| compound | symmetry | theory | remark | total magnetic moment per atom [μ_B/atom] |
|---|---|---|---|---|
| alpha-Zn3P2 | P42/nmc | r2SCAN | - | 0.00 |
| Ac$_2$Ge$_2$O$_7$ | No. 36 | r2SCAN | - | 0.00 |
| YGeBi | No. 63 | r2SCAN+rVV10 | - | 0.00 |
| lautite (CuAsS) | No. 62 | r2SCAN | - | 0.00 |
| Hg$_2$SnF$_3$ | No. 166 | r2SCAN+rVV10 | - | 0.00 |
| Ra2SnO4 | I4/mmm | r2SCAN | - | 0.00 |
| InSnSBr | No. 31 | r2SCAN+rVV10 | - | 0.00 |
| SrTiSi$_2$O$_7$·3H$_2$O | No. 1 | r2SCAN | - | 0.00 |
| Lu2Au3 | I4/mmm | r2SCAN | - | 0.00 |
| half-Heusler MgAuSn | No. 216 | PBEsol | - | 0.00 |
| Ag$_2$HgGeF$_8$ | No. 3 | r2SCAN+D4 | - | 0.00 |
| HfTi$_2$Ta$_2$Sb | No. 123 | r2SCAN | - | 0.00 |
| Tm$_2$Cd$_6$Zn | No. 191 | r2SCAN | 4f moments left out | 0.00 |
| Li$_2$Ag$_5$F | No. 166 | r2SCAN+rVV10 | - | 0.00 |
| Rb$_3$(N$_3$)Cl$_2$ | No. 12 | r2SCAN | - | 0.00 |
| FeHfTe | No. 216 | r2SCAN | - | 0.00 |
| SbPO$_4$ (antimony(III) phosphate) | No. 11 | vdW-DF3-opt2 | - | 0.00 |
| Pd2TlIn | Fm-3m | r2SCAN | - | 0.00 |
| delta-aluminium oxyhydroxide | No. 31 | optB86b-vdW | - | 0.00 |
| Ti3ZnB4 | Pmmm | r2SCAN | - | 0.00 |
| TeO$_2$ (tellurium dioxide) | No. 28 | r2SCAN+rVV10 | - | 0.00 |
| Li4MgP2 | R3m | HSE06 | - | 0.00 |
| ScGeH | No. 63 | r2SCAN | - | 0.00 |
| HgTeO$_3$ (mercury(II) tellurite) | No. 39 | r2SCAN+rVV10 | - | 0.00 |